Calculated properties

crystal, symmetry, case, functional, result
FeCo2, No. 139, -, DFT (r2SCAN), density 8.56 g/cm³; energy above competing phases 6 meV/atom; cohesive energy 4.83 eV/atom; states at Fermi level 0.61 per eV per atom
La4C3, No. 220, -, DFT (r2SCAN), net moment 0.0 μB per atom
Cs2HgSiSe4, Fddd, -, DFT (r2SCAN), volume 36 Å³ per atom
CaLa(O2)2F, Cmcm, -, hybrid DFT (HSE06), "frequency of the strongest Raman line in HSE06 937 cm⁻¹; scattering efficiency of the strongest Raman line above 50 cm⁻¹ in HSE06 85.5 10⁻⁹ per cm and steradian; scattering efficiency of all the Raman lines above 50 cm⁻¹, longitudinal ones aside, in HSE06 227.5 10⁻⁹ per cm and steradian; share of the strongest Raman line in the spectrum's area, in HSE06 38 %; highest vibration at Γ, without the longitudinal shift, in HSE06 941 cm⁻¹"
TlNbO2F2, No. 7, -, hybrid DFT (HSE06), theoretical band gap 4.2 eV
FeRh3Ga4, Im-3m, -, DFT (PBEsol), density 10.29 g/cm³; energy above competing phases 23 meV/atom; states at Fermi level 0.28 per eV per atom
Mo2Tc5Ge2, No. 156, -, DFT (r2SCAN), density 10.60 g/cm³; cohesive energy 5.66 eV/atom; states at Fermi level 0.693 per eV per atom
Hf14Zr2C9, No. 156, -, DFT (PBEsol), theoretical band gap 0.0 eV
(NO)(BF4), No. 19, (010) face, r2SCAN+D3, surface energy 0.2 J/m²
Y3Cu3O8, No. 36, -, r2SCAN+U, largest atomic moment 0.62 μB; magnetisation 0.00 T; lead of parallel spins over the best other order -45.5 meV per magnetic atom
LiAs3O8, Cmmm, -, DFT (r2SCAN), net moment 0.0 μB per atom
Cr2BeSi3, P3112, -, DFT (r2SCAN), shear modulus 147 GPa; Young's modulus 346 GPa
LiMgSn, No. 216, -, DFT (r2SCAN), contrast of the reflectance between polarisations at 633 nm 0 points; redness a* less yellowness b* 69
Zn2FeF6, No. 12, -, r2SCAN+U, Debye mean of the sound speeds 2.29 km/s; highest sound speed in any direction 5.90 km/s; lowest sound speed in any direction 1.42 km/s; acoustic impedance of a polycrystal 19.9 MRayl; least lattice thermal conductivity at 300 K by Cahill's model 0.84 W/(m K)
ZrBr2, No. 194, temperature: 300, "derived from AMSET without the carriers' screening of phonons (r2SCAN's bands fitted to HSE06's, with spin-orbit coupling), and from the phonons' Boltzmann equation (r2SCAN+rVV10)", peak figure of merit with holes at 900 K for the lattice scaled from 300 K 0.78
Si2As11, No. 10, -, DD-r2SCANH with spin-orbit coupling, theoretical band gap 0.7 eV